crystal, symmetry, system, method, remark, surface energy [J/m²]
Sc2O, P-3m1, "(11-20) surface, 8.0 Å film", DFT-HSE06, doubtful: it includes the strain energy of another functional's geometry, 1.11
Ti4Fe5Ga, P4/mmm, "(101) surface, 11.4 Å film", DFT-PBEsol, -, 3.04
CoPt5, Cmmm, "(010) facet, 5.8 Å film", N12, doubtful: it includes the strain energy of another functional's geometry, 1.90
Al4PAs3, P3m1, "(11-20) surface, 4.0 Å film", SCAN+rVV10, doubtful: it includes the strain energy of another functional's geometry, 0.78
YNiAl3, Pnma, "(001) facet, 5.3 Å film", PET-OMat-S (machine-learned potential), -, 1.52
α-cristobalite BeF2, P41212, "(001) surface, 5.0 Å film", DFT-PBEsol, -, 0.75
AgBi2Se3Cl, P21/m, "(010) surface, 8.2 Å film", DFT (LDA), doubtful: it includes the strain energy of another functional's geometry, 0.48
MgSc4Ag5, P4/mmm, "(110) facet, 9.4 Å film", HSEsol, doubtful: it includes the strain energy of another functional's geometry, 1.24
Mg4YPt2, P42/mnm, "(001) facet, 6.7 Å film", DFT-HSE06, doubtful: it includes the strain energy of another functional's geometry, 1.12
ZrTiZnGa, I-4m2, "(100) facet, 8.3 Å film", vdW-DF2, doubtful: it includes the strain energy of another functional's geometry, 1.19
Sr2PtAl, R3m, "(11-20) facet, 4.3 Å film", DFT-r2SCAN, -, 0.61
Ti5Ru4Rh, P4/mmm, "(101) facet, 12.0 Å film", BEEF-vdW, doubtful: it includes the strain energy of another functional's geometry, 2.80
Mg3Zr4, I4/mmm, "(001) surface, 16.9 Å film", PET-MAD-S 1.6 (machine-learned potential), -, 0.83
Ni8Te, I4/mmm, "(001) facet, 7.2 Å film", DFT-r2SCAN, -, 1.83
Hf6PtTe2, P-62m, "(10-10) facet, 13.2 Å film", DFT-PBEsol, -, 1.41
InAu2Sb, R-3m, "(11-20) facet, 6.3 Å film", DFT-PBEsol, doubtful: the cell's symmetry or starting geometry may have kept it from a lower structure, 0.76
Nb8Ir, I4/mmm, "(100) facet, 9.7 Å film", MACE-MPA-0 (machine-learned potential), -, 2.37
Rh4Cu, I4/m, "(110) surface, 4.2 Å film", r2SCAN+SOC, -, 2.75
MgGa, P-6m2, "(11-20) facet, 9.5 Å film", DFT-r2SCAN, -, 0.68
YScIrZn, F-43m, "(110) surface, 9.5 Å film", DFT-r2SCAN, -, 1.20
MgIn2, C2/c, "(001) facet, 6.9 Å film", DFT-PBEsol, -, 0.68
V4Ru4Ir5, I4/m, "(100) facet, 9.7 Å film", DFT-r2SCAN, doubtful: it includes the strain energy of another functional's geometry, 3.32
Mg2Cd3SeTe4, R3m, "(11-20) facet, 6.8 Å film", DFT (LDA), doubtful: it includes the strain energy of another functional's geometry, 0.44
CsMnBr3, P63/mmc, "(10-10) facet, 6.5 Å film", DFT-PBEsol, not the ground state, 0.09
Sc2PBi, R-3m, "(11-20) facet, 3.8 Å film", r2SCAN+SOC, -, 0.95
MgRh2Zn2, P4/mbm, "(100) facet, 10.3 Å film", DFT (LDA), doubtful: it includes the strain energy of another functional's geometry, 1.94
Ti3CrN4, R-3m, "(11-20) facet, 4.5 Å film", DFT-PBEsol, -, 2.98
KTlCl4, I41/a, "(101) facet, 12.6 Å film", DFT (LDA), doubtful: it includes the strain energy of another functional's geometry, 0.17
Li2BaGeO4, I-42m, "(100) facet, 5.4 Å film", r2SCAN+D3(BJ)-ATM, doubtful: it includes the strain energy of another functional's geometry, 0.92
PbTe, P63/mmc, "(11-20) facet, 9.0 Å film", DFT-r2SCAN, -, 0.27
CdZn2S3, Imm2, "(100) facet, 5.8 Å film", rev-vdW-DF2, doubtful: it includes the strain energy of another functional's geometry, 0.59
Sc4GaAlN2, P-6m2, "(11-20) facet, 4.8 Å film", DFT (LDA), doubtful: it includes the strain energy of another functional's geometry, 1.81